Calculated properties

With r2SCAN+rVV10, we obtain for a free-standing (001) film of 6 cation layers cut from antipolar orthorhombic (Pbca) HfO2 (indexed on a 10.0 × 5.2 × 5.0 Å cell, at +3% biaxial strain, bare) (remark: this method missed its lab check) a percent change in the distance between cation planes 1 and 2 with respect to the bulk (counting inward from each surface and averaging the two) of 3.4 %, a percent change in the distance between cation planes 2 and 3 with respect to the bulk (counting inward from each surface and averaging the two) of 1.0 % and a percent change in the distance between cation planes 3 and 4 with respect to the bulk (counting inward from each surface and averaging the two) of 0.4 %.
With r2SCAN+rVV10, we obtain for a slab model of the monoclinic ZrO₂ (1̄01) surface (P21/c, free-standing, 8 cation layers) (2×1 cell, bare) (remark: this method missed its lab check) a percent change in the distance between cation planes 1 and 2 with respect to the bulk (counting inward from each surface and averaging the two) of -12.3 %, a percent change in the distance between cation planes 2 and 3 with respect to the bulk (counting inward from each surface and averaging the two) of -5.8 %, a percent change in the distance between cation planes 3 and 4 with respect to the bulk (counting inward from each surface and averaging the two) of 1.2 % and a percent change in the distance between cation planes 4 and 5 with respect to the bulk (counting inward from each surface and averaging the two) of -3.5 %.
With r2SCAN+rVV10, we obtain for a free-standing (100) film of 6 cation layers cut from antipolar orthorhombic (Pbca) Hf0.5Zr0.5O2 (indexed on a 10.0 × 5.2 × 5.1 Å cell, Hf and Zr in alternate planes, with 1 × (O replaced by NH) on each face per 27 Å² cell) (remark: not checked against measurements) a percent change in the distance between cation planes 1 and 2 with respect to the bulk (counting inward from each surface and averaging the two) of 9.4 %, a percent change in the distance between cation planes 2 and 3 with respect to the bulk (counting inward from each surface and averaging the two) of -0.3 % and a percent change in the distance between cation planes 3 and 4 with respect to the bulk (counting inward from each surface and averaging the two) of 0.4 %.